Computed values

Compound  System  Theory  Remark  Result
dehydrated amorphous SiO2 with 1.4 free OH groups per nm² and strained, exposed Si atoms  reaction O-H* + GeH4 → O-GeH3* + H2, A = 1.45 nm², P = 10 Pa  transition-state theory on HSE06-D3(BJ)//r2SCAN+rVV10  r2SCAN+rVV10 missed its lab check on sticking probabilities; one patch of a glass that a learned potential made; the slab has a lower form; with estimated vibrations  log k (base 10, k in s⁻¹) for the surface reaction from the adsorbed state at 250 °C -7.6
a-Al2O3 (7.2 OH/nm²)  reaction [C4H12NSi]* + Mo(CO)6 → [C4H12NSi]Mo(CO)5* + CO at a full inhibitor layer of bis(dimethylamino)dimethylsilane (bound by SiMe2(NMe2)2 + H* → SiC4H12N* + C2H7N; 1.8 per nm²), A = 1.11 nm², P = 10 Pa  transition-state theory on HSE06-D3(BJ)//r2SCAN+rVV10  not checked against measurements; an unconfirmed saddle; one patch of a glass that a learned potential made; the slab has a lower form; with estimated vibrations  log k (base 10, k in s⁻¹) for the surface reaction from the adsorbed state at 250 °C -7.0
Ge(100)-(2×1), with one H on each dimer atom  reaction SnCl4 → SnCl3* + Cl*, 1.28 nm² cell, gas at 10 Pa  transition-state theory on HSE06-D3(BJ)//r2SCAN+rVV10  r2SCAN+rVV10 missed its lab check on sticking probabilities; a lower path may exist; with estimated vibrations  log k (base 10, k in s⁻¹) for the surface reaction from the adsorbed state at 250 °C -2.9
amorphous Si3N4 with 4.3 NH2 and 4.3 NH per nm²  reaction [CH3O3S]* + MoCl5 → Cl* + [CH3O3S]MoCl4 at a full inhibitor layer of methanesulfonic acid (bound by MeSO3H + NH2* → CH3SO3* + NH3; 3.4 per nm²), 1.16 nm² cell, gas at 10 Pa  transition-state theory on HSE06-D3(BJ)//r2SCAN+rVV10  not checked against measurements; its edge-sharing tetrahedra may be unusually reactive; one patch of a glass that a learned potential made; the slab has a lower form; with estimated vibrations  log k (base 10, k in s⁻¹) for the surface reaction from the adsorbed state at 400 °C -4.6
amorphous HfO2 with 6.7 OH per nm²  reaction [C6H6N]* + MoCl5 → Cl* + [C6H6N]MoCl4 at a full inhibitor layer of aniline (bound by aniline + OH* → C6H6N* + H2O; 4.2 per nm²), less one molecule per cell,, 1.19 nm² cell, gas at 10 Pa  transition-state theory on HSE06-D3(BJ)//r2SCAN+rVV10  not checked against measurements; one patch of a glass that a learned potential made; with estimated vibrations  log k (base 10, k in s⁻¹) for the surface reaction from the adsorbed state at 400 °C 7.1
bare Ru(0001)  reaction Ru(tmm)(CO)3 → C7H5O3Ru* + H* (by C-H scission; Ru(tmm)(CO)3 = tricarbonyl(trimethylenemethane)ruthenium) at a full inhibitor layer of butanethiol (bound by BuSH → C4H9S* + ½ H2; 5.7 per nm²), 1.57 nm² cell, gas at 10 Pa  transition-state theory on rev-vdW-DF2//r2SCAN+rVV10  not checked against measurements; from a constrained structure, not a true saddle; the inhibitors move aside, over an unknown barrier; with estimated vibrations  log k (base 10, k in s⁻¹) for the surface reaction from the adsorbed state at 250 °C -34.8
bare W(110)  reaction MoO2Cl2 → MoO2Cl* + Cl* at a full inhibitor layer of 3-hexyne (bound by hexyne → C6H9* + ½ H2; 3.4 per nm²), 1.48 nm² cell, gas at 10 Pa  transition-state theory on rev-vdW-DF2//r2SCAN+rVV10  not checked against measurements; from a constrained structure, not a true saddle; the top may be a constrained point on the way into the layer; with estimated vibrations  log k (base 10, k in s⁻¹) for the surface reaction from the adsorbed state at 400 °C 7.0
H/Si(100)-(2×1) at one H per dimer atom  reaction Si2H6 → SiH2(SiH3)* + H* (opening one of the surface's Si-Si bonds), A = 1.18 nm², P = 10 Pa  transition-state theory on HSE06-D3(BJ)//r2SCAN+rVV10  r2SCAN+rVV10 missed its lab check on sticking probabilities; with estimated vibrations  log k (base 10, k in s⁻¹) for the surface reaction from the adsorbed state at 250 °C -8.6
amorphous TiO2 with 4.1 OH per nm²  reaction O-H* + Ru(tmm)(CO)3 → O-Ru(CO)3(tmm·H)* (Ru(tmm)(CO)3 = tricarbonyl(trimethylenemethane)ruthenium) at a full inhibitor layer of trimethoxy(propyl)silane (bound by Si(nPr)(OMe)3 + H* → SiC5H13O2* + CH4O; 2.0 per nm²), 1.46 nm² cell, gas at 10 Pa  transition-state theory on rev-vdW-DF2//r2SCAN+rVV10  not checked against measurements; one patch of a glass that a learned potential made; with estimated vibrations  log k (base 10, k in s⁻¹) for the surface reaction from the adsorbed state at 250 °C -6.8
clean Cu(111)  reaction MoO2Cl2 → MoO2Cl* + Cl* at a full inhibitor layer of ethanol (bound by EtOH → C2H5O* + ½ H2; 4.7 per nm²), A = 1.48 nm², P = 10 Pa  transition-state theory on rev-vdW-DF2//r2SCAN+rVV10  not checked against measurements; with estimated vibrations  log k (base 10, k in s⁻¹) for the surface reaction from the adsorbed state at 400 °C 13.1